| formula | space group | case | method | remark | result | experiment |
|---|---|---|---|---|---|---|
| ScUO4 | I41/amd | - | DFT-PBEsol | - | net magnetic moment 0.17 μB per atom | - |
| C14 Laves phase EuMg2 | - | - | DFT-PBE | - | largest atomic moment 6.94 μB; magnetisation 0.00 T; size of the spin polarisation at Fermi level 0.0 %; lead of parallel spins over the best other order -1 meV per magnetic atom | - |
| Cu2MnSnTe4 (copper manganese tin telluride) | I-42m, #121 | - | DFT (r2SCAN) | - | net magnetic moment 0.00 μB per atom | - |
| TlSmS2 (thallium samarium sulfide) | R-3m, #166 | - | DFT-PBE | 4f moments left out | net magnetic moment 0.00 μB per atom | - |
| CrHfTaO6 (chromium hafnium tantalum oxide) | P4_2nm, #102 | - | DFT-PBE | - | density 8.02 g/cm³; energy above competing phases 28 meV/atom; cohesive energy 6.94 eV/atom | - |
| SrGdMoO4 (strontium gadolinium molybdenum oxide) | Cmc2_1, #36 | - | r²SCAN+U | - | volume 14.2 Å³ per atom | - |
| K2Ag2Cr3O11 (potassium silver chromium oxide) | P1, #1 | spin-paired calculation | r²SCAN+U | - | density 3.52 g/cm³ | - |
| CsAgH2 (cesium silver hydride) | I4/mcm, #140 | - | DFT (r2SCAN) | - | density 4.34 g/cm³; energy above competing phases 10 meV/atom; cohesive energy 2.18 eV/atom | - |
| Cs2SnTeS2 | C2/m, #12 | - | r²SCAN+rVV10 | - | volume 40.8 Å³ per atom | - |
| As2O3 | Fdd2, #43 | - | hybrid DFT (HSE06) | - | calculated least direct gap 5.13 eV | As2O3 (monoclinic, P21/c): band gap 4.0 eV |
| Pb3PdO4 (lead palladium oxide) | P4mm, #99 | - | HSE06+D3 | - | calculated band gap 1.37 eV | - |
| Cu2CoI4 (copper cobalt iodide) | P-42m, #111 | - | r²SCAN+U+rVV10 | - | volume 30.1 Å³ per atom | - |
| NiVOF5 | P-1, #2 | - | r²SCAN+U+rVV10 | - | volume 11.4 Å³ per atom | - |
| SrHI | P4/nmm | - | DFT (r2SCAN) | - | calculated least direct gap 3.98 eV | - |
| Li3In2 | R-3m | - | derived from the RPA on formation and cohesion (on PBEsol's orbitals) | - | formation energy per Li atom by the RPA -0.53 eV | - |
| Li2CuAs | P63/mmc | - | DFT (r2SCAN) | - | density 4.08 g/cm³; cohesive energy 2.96 eV/atom; states at Fermi level 0.14 per eV per atom | - |